DFT results

We ran isotropic Eliashberg theory in r2SCAN on TlCu4S3 (space group P4/mmm) and found that its superconducting Tc within the isotropic approximation to Eliashberg theory is 0.1 K.
We ran r2SCAN with independent particles and HSE06's gap on Ba₂(O₂)F₂ (space group C2/m, No. 12) (gap: HSE06, wavelength: 589, thickness: 500) and found that its independent-particle electronic dielectric constant is 2.71.
We ran DD-r2SCANH with spin-orbit coupling on half-Heusler HfPtSn and found that its calculated Eg is 1.19 eV.
We ran r²SCAN on BeWN₂ (space group P-6m2, No. 187) and found that its enthalpy of formation is -0.68 eV atom⁻¹.
When Na₂ThTi₃O₉ (space group P2₁/c, No. 14) is calculated with r²SCAN (remark: without LO-TO splitting), the highest phonon wavenumber at q = 0 (without LO–TO splitting) is 858 cm⁻¹.
When KSn3SbTe5 (space group R-3m) is calculated with r2SCAN+rVV10, the volumetric mass density is 5.76 g/cm3, the energy above the convex hull of competing phases is 0 meV per atom and the cohesion energy is 3.08 eV atom⁻¹.
When KBi (space group P4/mmm, No. 123) is calculated with r²SCAN, the energy width ΔE of the transparent range above the lowest plasmon resonance is 0.21 eV, the hyperbolic bandwidth is 2.74 eV, the chroma is 1, the CIELAB L* is 87, the colour coordinate a* is 0.00 and the b* color value (+ yellow, − blue) is -1.
When NaH (space group F-43m) is calculated with GW (G0W0@r2SCAN), the calculated Eg is 6.32 eV.